Relaxed structures from a DFT study of a free-standing 1.18 nm thick (100) film of ScAl (Pm-3m); 7 atomic layers, both faces Al-terminated

They can include metastable forms, forms that only their symmetry keeps from distorting, and reference structures, such as a clean host or a free molecule. Many lattices were held, and may come from another functional.

A film (4 Al and 3 Sc atoms), relaxed in PBEsol:
7
Lattice="3.3735 0 0 0 3.3735 0 0 0 25.1" pbc="T T F"
Al 0 0 7.664
Sc 1.687 1.687 9.169
Al 0 0 10.851
Sc 1.687 1.687 12.55
Al 0 0 14.249
Sc 1.687 1.687 15.931
Al 0 0 17.436

A film (4 Al and 3 Sc atoms), relaxed in r2SCAN:
7
Lattice="3.3735 0 0 0 3.3735 0 0 0 25.1" pbc="T T F"
Al 0 0 7.596
Sc 1.687 1.687 9.115
Al 0 0 10.822
Sc 1.687 1.687 12.55
Al 0 0 14.278
Sc 1.687 1.687 15.985
Al 0 0 17.504
